Computed values

Within DFT-LDA, the (11-20) facet of scandium copper phosphide ScCu₄P₂ [No. 166] (slab thickness = 5.9 Å) is found to have a density of states within about 0.2 eV of the Fermi level of 0.444 states/eV per atom. Within r²SCAN, the niobium selenide Nb₃Se₄ [No. 176] is found to have a lattice constant a of 10.12 Å and a lattice constant c of 3.477 Å. Experimentally, it has a = 10.012, c = 3.471 Å (Nb3Te4 type). Within r²SCAN, the theta-aluminum oxide (1 0 0) surface [No. 12] (slab thickness = 11.5 Å) is found to have a calculated band gap of 5.28 eV. Experiment gives bulk Al2O3 (θ, C2/m) a band gap of 7.4 eV. An isolated sheet of As1 Co1 O4 [No. 12] (layer count 1) was studied in r²SCAN, where its ionization energy equals 7.81 eV. Within HSE, neutral V_Au (site 3 of 5) in intermetallic Au₅Ag [No. 38] (36-atom supercell) is found to have a density of states within about 0.4 eV of the Fermi level of 0.257 states/eV per atom. Neutral Mgᵢ in intermetallic CaMgZn₂Al [No. 119] (25 atoms per supercell, pure elements as reference) was studied in r²SCAN+rVV10, where its formation energy equals 2.02 eV. the intermetallic La₃Zn₂Al (1 1 0) surface [No. 123] (slab thickness = 7.8 Å) was studied in r²SCAN+SOC, where its work function equals 3.11 eV. The (1 0 0) facet of rubidium silver oxide RbAgO₂ [No. 15] (slab thickness = 16.3 Å) was studied in HISS, where its calculated smallest direct gap equals 3.185 eV. Within HSE, neutral Arᵢ in lanthanum tantalum niobium oxide La₂TaNbO₈ [No. 5] (24-atom supercell) is found to have a calculated widest gap near the Fermi level of 4.927 eV and a calculated gap between filled and empty levels of 4.927 eV. Within HSE, the (110) surface of HfTiNbSn [P4mm] (9.9 Å film) is found to have a work function of 4.44 eV. the Pb5 S2 Se1 Te2 (0 1 0) surface [No. 44] (slab thickness = 9.3 Å) was studied in DFT-LDA, where its ionization energy equals 4.82 eV. Within optB88-vdW, neutral Se_Pt (site 1 of 3) in Pt3 S1 Se9 Sn2 [No. 156] (45 atoms per supercell, pure elements as reference) (remark: doubtful: it includes the strain energy of another functional's geometry) is found to have a formation energy of 1.79 eV. Within r²SCAN+SOC, the Ge1 La1 Se1 Y1 (11-20) surface [No. 160] (slab thickness = 6.3 Å) is found to have a density of states within about 0.2 eV of the Fermi level of 0.760 states/eV per atom. Pd_Ta in zinc tantalum oxide Zn₃Ta₂O₈ [No. 15] (1 out of 4) was studied in GGA-PBEsol, where its substitution energy equals 10.04 eV. Within BEEF-vdW, the intermetallic NiAuIn₂ (10-10) surface [No. 164] (slab thickness = 14.4 Å) is found to have a calculated band gap of 0.00 eV. Sb_Mo in sodium chromium molybdenum oxide Na₂CrMoO₄ [No. 10] (1 out of 4) was studied in r²SCAN+rVV10, where its largest spin moment on one atom equals 2.617 μB.